[LAK] TiW₂CN₂ in Amm2, No. 38 (remark: doubtful: it includes the strain energy of another functional's geometry): energy of formation = -0.5 eV per atom
[AM05] CGe₂Si₅ in I4̄2m, No. 121 (remark: doubtful: the gap is so narrow that the bands may be crossed or inverted): theoretical band gap = 0.0 eV
[DFT-PBEsol] Cu2NiSiO4 in P2/m: volume = 10 Å³ per atom
[PET-OMAD-S (machine-learned potential)] Ag5PdSn2 in I4/mmm: shear modulus (Hill average) = 21.16 GPa, Young's modulus (Hill average) = 59.38 GPa, highest zone-centre vibration of the computed cell = 171.2 cm⁻¹, Poisson's ratio (Hill average) = 0.403, longitudinal speed of sound in a polycrystal = 3.541 km/s, transverse speed of sound in a polycrystal = 1.428 km/s
[DFT-HSE06] RuCoNiAl₃ in P4mm, No. 99: bulk modulus = 194 GPa
[M08-SO] chalcopyrite ZnSnAs₂, -1.6% uniaxial strain parallel to [001]: theoretical band gap = 1.9 eV [observed: unstrained ZnSnAs2 (chalcopyrite, I-42d): band gap = 0.73 eV (at Γ)]
[SCAN+rVV10] AlNbO₄ in Cmmm, No. 65, +3% uniaxial strain parallel to [100]: energy relative to the unstrained cell = 16.15 meV/atom, uniaxial stress, positive in tension = 16.94 GPa
[DFT-PBEsol] Ga₃Al₃P₂Bi₄ in P3m1, No. 156: elastic constant C44 = 19.92 GPa, Poisson's ratio (Hill average) = 0.306, longitudinal speed of sound in a polycrystal = 3.653 km/s, transverse speed of sound in a polycrystal = 1.931 km/s, elastic Debye temperature = 212.6 K
[DFT-PBEsol] In₂AlAsSb₂ in I4̄m2, No. 119: energy of formation = -0.1 eV per atom
[DFT (LDA)] Na2InAlS4 in I-4: energy of formation = -1.1 eV per atom
[DFT-PBEsol] SrGdZn₂Ga₂ in P3̄m1, No. 164: bulk modulus = 55 GPa
[optB88-vdW] Ta₂Nb₂Pt in Cm, No. 8 (remark: doubtful: it includes the strain energy of another functional's geometry): energy of formation = -0.2 eV per atom